Simulation summary

formula  symmetry  system  functional  remark  result
LiNb2O5  Pnma, #62  constrained to the LiV2O5 lattice  PBEsol  doubtful: a missing or small moment may come from starting with too little spin, or none  density of states within about 0.4 eV of the Fermi level 0.305 states/eV per atom
Nb2CAs MAX phase  P63/mmc, #194  (0001) biaxial strain, ε = -0.75%  LDA (VWN)  -  density of states within about 0.2 eV of the Fermi level 0.370 states/eV per atom
BaPtGe  P-6m2, #187  -  PBEsol  -  resistivity times mean free path, ρλ (along c) 22.98 10⁻¹⁶ Ω m²
HfZr2S6  -  ultrathin sheet  PBE  -  electron affinity 5.32 eV
GaSc5N6  Cm  -  PET-MAD-S 1.6 (machine-learned potential)  -  energy of formation -1.80 eV per atom
Sn2SeTe  Amm2  -1.5% biaxial strain in the (001) plane  rev-vdW-DF2  -  energy relative to the unstrained cell 5.386 meV/atom; mean in-plane stress, positive in tension -1.929 GPa
ThCdSe3  Cmcm, #63  -  PBEsol  doubtful  hole mass (harmonic mean over directions) 0.274 m_e
WVO4  Cmmm, #65  -  PBEsol+SOC  -  density of states within about 0.2 eV of the Fermi level 0.542 states/eV per atom